a rutile TiO2 supercell (16 formula units) containing 1 oxygen vacancy and 2 Al substituting for Ti (lowest arrangement found, (001) film at -1% biaxial strain, space group Fmm2, the ideal rutile cell's axes a ≤ b) was studied in DFT-LDA (remark: not checked against measurements; the rutile cell can't hold a distortion that may lower it; functionals disagree on whether it's polar; the cell is polar, so this may be a frozen ferroelectric's response; undoped rutile TiO2 comes out much too soft; includes local shifts around the defects), where its ionic polarisation using formal charges equals 7.7 μC/cm².
anatase TiO2 co-doped with 1 Er and 1 Ta on Ti sites per 8 formula units (lowest arrangement found, stress-free, space group P1, the ideal anatase cell's axes a ≤ b) was studied in r2SCAN+rVV10 (remark: not checked against measurements; the cell is polar, so this may be a frozen ferroelectric's response; includes local shifts around the defects), where its ionic polarisation using formal charges equals 4.4 μC/cm².
perovskite CaTiO3 with 2 La substituting for Ca and 1 Ca vacancy per 8 formula units (lowest arrangement found, stress-free, space group Pmm2, pseudocubic axes a ≤ b ≤ c) was studied in r2SCAN+rVV10 (remark: not checked against measurements; the perovskite cell's tilts and polarity may come from its cation order; the cell is polar, so this may be a frozen ferroelectric's response; includes local shifts around the defects), where its ionic polarisation using formal charges equals 25.6 μC/cm².
Within DFT (PBEsol), rutile TiO2 with 2 Y for Ti and 1 W for Ti in 8 formula units (lowest arrangement found, stress-free, space group Imm2, the ideal rutile cell's axes a ≤ b) (remark: not checked against measurements; the cell is polar, so this may be a frozen ferroelectric's response; undoped rutile TiO2 comes out much too soft; includes local shifts around the defects) is found to have an ionic polarisation using formal charges of 13.3 μC/cm².
rutile-structured TiO2 with 1 indium substituted for titanium and 1 interstitially incorporated lithium per 8 formula units (lowest arrangement found, stress-free, space group P1, the ideal rutile cell's axes a ≤ b) was studied in DFT-LDA (remark: not checked against measurements; functionals disagree on how polar it is; the cell is polar, so this may be a frozen ferroelectric's response; undoped rutile TiO2 comes out much too soft; includes local shifts around the defects), where its ionic polarisation using formal charges equals 3.5 μC/cm².
Within r2SCAN+rVV10, rutile-structured TiO2 with Ti-site Si substitution (1 in 8 f.u.) ((110) film at +2% biaxial strain, space group C2, the ideal rutile cell's axes a ≤ b) (remark: not checked against measurements; functionals disagree on how polar it is; for one orientation of the dopants; the cell is polar, so this may be a frozen ferroelectric's response; undoped rutile TiO2 comes out much too soft; includes local shifts around the defects) is found to have an ionic polarisation using formal charges of 1.4 μC/cm².
Within r2SCAN+rVV10, rutile-structured TiO2 with Ti-site Ce substitution (3 in 8 f.u.) (one quasi-random cell, stress-free, space group C2, the ideal rutile cell's axes a ≤ b) (remark: not checked against measurements; the cell is polar, so this may be a frozen ferroelectric's response; undoped rutile TiO2 comes out much too soft; includes local shifts around the defects) is found to have an ionic polarisation using formal charges of 16.3 μC/cm².
Within DFT-LDA, SrTiO3 (perovskite, 8 f.u. cell, 2 Sn in place of Ti) (one quasi-random cell, stress-free, space group Cmc21, pseudocubic axes a ≤ b ≤ c) (remark: not checked against measurements; the cell is polar, so this may be a frozen ferroelectric's response; omits the quantum motion that keeps real SrTiO3 non-polar; includes local shifts around the defects) is found to have an ionic polarisation using formal charges of 7.0 μC/cm².
Within DFT-LDA, SrTiO3 (perovskite, 8 f.u. cell, 2 Hf in place of Ti) (one quasi-random cell, stress-free, space group Cmc21, pseudocubic axes a ≤ b ≤ c) (remark: not checked against measurements; functionals give different space groups; the cell is polar, so this may be a frozen ferroelectric's response; omits the quantum motion that keeps real SrTiO3 non-polar; includes local shifts around the defects) is found to have an ionic polarisation using formal charges of 11.2 μC/cm².
Within DFT-LDA, a rutile TiO2 supercell (8 formula units) containing 1 oxygen vacancy and 2 Al substituting for Ti (lowest arrangement found, (101) film strained 50% of the way to the lattice of SnO2, space group P1, the ideal rutile cell's axes) (remark: not checked against measurements; the cell is polar, so this may be a frozen ferroelectric's response; undoped rutile TiO2 comes out much too soft; includes local shifts around the defects) is found to have an ionic polarisation using formal charges of 15.4 μC/cm².
Within r2SCAN+rVV10, rutile-structured TiO2 with Ti-site Hf substitution (6 in 8 f.u.) (one quasi-random cell, stress-free, space group Cm, the ideal rutile cell's axes a ≤ b) (remark: not checked against measurements; the cell is polar, so this may be a frozen ferroelectric's response; undoped rutile TiO2 comes out much too soft; includes local shifts around the defects) is found to have an ionic polarisation using formal charges of 6.8 μC/cm².
Within r2SCAN+rVV10, a (110) superlattice of rutile TiO2 and ZrO2 (3 and 1 cation planes in turn, stress-free, space group Pm, the ideal rutile cell's axes a ≤ b) (remark: not checked against measurements; the rutile cell can't hold a distortion that may lower it; functionals give different space groups; the cell is polar, so this may be a frozen ferroelectric's response; undoped rutile TiO2 comes out much too soft) is found to have an ionic polarisation using formal charges of 7.7 μC/cm².
SrTiO3 (perovskite, 8 f.u. cell, 4 Ca in place of Sr) (one quasi-random cell, (001) film at -2% biaxial strain, space group P42mc, pseudocubic axes a ≤ b) was studied in r2SCAN+rVV10 (remark: not checked against measurements; the perovskite cell's tilts and polarity may come from its cation order; for one orientation of the dopants; the cell is polar, so this may be a frozen ferroelectric's response; omits the quantum motion that keeps real SrTiO3 non-polar; includes local shifts around the defects), where its ionic polarisation using formal charges equals 38.2 μC/cm².
a (100) superlattice of rutile TiO2 and HfO2 (2 and 1 cation planes in turn, stress-free, space group Pnn2, the ideal rutile cell's axes) was studied in r2SCAN+rVV10 (remark: not checked against measurements; the rutile cell can't hold a distortion that may lower it; the cell is polar, so this may be a frozen ferroelectric's response; undoped rutile TiO2 comes out much too soft), where its ionic polarisation using formal charges equals 19.3 μC/cm².
Within DFT-LDA, SrTiO3 (perovskite, 4 f.u. cell, 1 Ba in place of Sr) ((001) film at +2% biaxial strain, space group Pm, pseudocubic axes a ≤ b) (remark: not checked against measurements; functionals give different space groups; for one orientation of the dopants; the cell is polar, so this may be a frozen ferroelectric's response; omits the quantum motion that keeps real SrTiO3 non-polar; includes local shifts around the defects) is found to have an ionic polarisation using formal charges of 24.4 μC/cm².
perovskite SrTiO3 with 3 Ba for Sr in 4 formula units (lowest arrangement found, stress-free, space group Pm, pseudocubic axes a ≤ b ≤ c) was studied in DFT-LDA (remark: not checked against measurements; a lower form of the perovskite cell exists; the cell is polar, so this may be a frozen ferroelectric's response; omits the quantum motion that keeps real SrTiO3 non-polar; includes local shifts around the defects), where its ionic polarisation using formal charges equals 15.4 μC/cm².
Sr4Ti3O10 in the Ruddlesden-Popper structure ((001) film clamped to the lattice of SrMoO3, space group Aea2, the ideal Ruddlesden-Popper cell's axes a ≤ b) was studied in r2SCAN+rVV10 (remark: not checked against measurements; the cell is polar, so this may be a frozen ferroelectric's response; its symmetry isn't settled), where its ionic polarisation using formal charges equals 14.3 μC/cm².
perovskite CaTiO3 with 3 Y for Ca and 3 Al for Ti in 8 formula units (one quasi-random cell, stress-free, space group P1, pseudocubic axes a ≤ b ≤ c) was studied in DFT-LDA (remark: not checked against measurements; the perovskite cell's tilts and polarity may come from its cation order; the cell is polar, so this may be a frozen ferroelectric's response; includes local shifts around the defects), where its ionic polarisation using formal charges equals 2.9 μC/cm².
Within DFT (PBEsol), SrHfO3 (perovskite, 8 f.u.) with Ca-for-Hf substitution (×1) and O vacancy (×1) (lowest arrangement found, stress-free, space group P1, pseudocubic axes a ≤ b ≤ c) (remark: not checked against measurements; the cell is polar, so this may be a frozen ferroelectric's response; includes local shifts around the defects) is found to have an ionic polarisation using formal charges of 4.7 μC/cm².
rutile-structured TiO2 with Ti-site Si substitution (1 in 16 f.u.) (stress-free, space group Fmmm, the ideal rutile cell's axes a ≤ b) was studied in r2SCAN+rVV10 (remark: not checked against measurements; functionals disagree on whether it's polar; undoped rutile TiO2 comes out much too soft; includes local shifts around the defects), where its ionic polarisation using formal charges equals 0.0 μC/cm².
perovskite SrTiO3 with 1 Ti vacancy and 2 O vacancies in 4 formula units (lowest arrangement found, stress-free, space group Cm, pseudocubic axes a ≤ b ≤ c) was studied in DFT-LDA (remark: not checked against measurements; functionals disagree on whether it's polar; the cell is polar, so this may be a frozen ferroelectric's response; omits the quantum motion that keeps real SrTiO3 non-polar; includes local shifts around the defects), where its ionic polarisation using formal charges equals 16.1 μC/cm².
Within DFT (PBEsol), SrTiO3 (perovskite, 8 f.u. cell, 1 Ge in place of Ti) (stress-free, space group R3, pseudocubic axes a ≤ b ≤ c) (remark: not checked against measurements; functionals disagree on whether it's polar; the cell is polar, so this may be a frozen ferroelectric's response; its symmetry isn't settled; omits the quantum motion that keeps real SrTiO3 non-polar; includes local shifts around the defects) is found to have an ionic polarisation using formal charges of 2.7 μC/cm².
rutile-phase TiO2 ((101) film clamped to the lattice of SnO2, space group Pc, the ideal rutile cell's axes) was studied in DFT-LDA (remark: not checked against measurements; the cell is polar, so this may be a frozen ferroelectric's response; undoped rutile TiO2 comes out much too soft), where its ionic polarisation using formal charges equals 31.7 μC/cm².
CaTiO3 (perovskite, 8 f.u. cell, 1 Hf in place of Ti) (stress-free, space group P1, pseudocubic axes a ≤ b ≤ c) was studied in DFT-LDA (remark: not checked against measurements; functionals disagree on how polar it is; the cell is polar, so this may be a frozen ferroelectric's response; includes local shifts around the defects), where its ionic polarisation using formal charges equals 4.1 μC/cm².